Calculations on ZnHfP2 (R3m) (at 4 GPa) with PET-MAD-S 1.6 (machine-learned potential) (remark: without LO-TO splitting) yield a top zone-centre optical mode of 380 1/cm. Calculations on the lithium tantalum niobium oxide Li2TaNbO6 (No. 148) with MACE-MPA-0 (machine-learned potential) (remark: without LO-TO splitting) yield a top zone-centre optical mode of 883 1/cm. Calculations on the indium gallium aluminum nitride In5GaAlN7 (No. 160) with MACE-MPA-0 (machine-learned potential) (remark: without LO-TO splitting) yield a top zone-centre optical mode of 722 1/cm. With MACE-MPA-0 (machine-learned potential), we obtain for Al2CS (No. 160) (remark: without LO-TO splitting) a top zone-centre optical mode of 697 1/cm.